Calculated properties

## Σ17(530) grain boundary in Cu (structure 2)
LDA (SIESTA, on a learned potential's structure, single-ζ, transmission mesh ang: 130) results
specific resistance: 0.206 fΩ m²

## a Σ5(310) grain boundary in Mo with C in hole 1 and S for its roomy atom and S for its tight atom, in a 3-fold cell
r²SCAN (our DFT code, on a learned potential's structure, mesh ang: 32, transmission mesh ang: 180) results
specific resistance: 1.133 fΩ m²

## ruthenium (21-30) grain boundary containing interstitial sulfur (site 1) and interstitial oxygen (site 3)
LDA (CP2K, on a learned potential's structure) results
specific resistance: 1.103 fΩ m²

## Σ = 5 (210) CSL boundary of Cu in its second atomic arrangement with O inserted in cavity no. 1
r²SCAN (CP2K, on a learned potential's structure, mesh ang: 28, transmission mesh ang: 130) results
specific resistance: 0.591 fΩ m²

## a Σ17(410) grain boundary in Cu with C in hole 3
LDA (SIESTA, on a learned potential's structure, single-ζ) results
specific resistance: 0.526 fΩ m²

## Ru(10-12) GB with O_i at site 1
r²SCAN (our DFT code, on a learned potential's structure) results
specific resistance: 0.713 fΩ m²

## a Σ9(114) grain boundary in Mo, second form, with S in hole 3
LDA (CP2K, on a learned potential's structure, f shell: True, mesh ang: 28, transmission mesh ang: 130) results
specific resistance: 1.167 fΩ m²

## Ru(10-13) GB with C_i at site 1
r²SCAN (CP2K, on a learned potential's structure, mesh ang: 28, transmission mesh ang: 130) results
specific resistance: 0.379 fΩ m²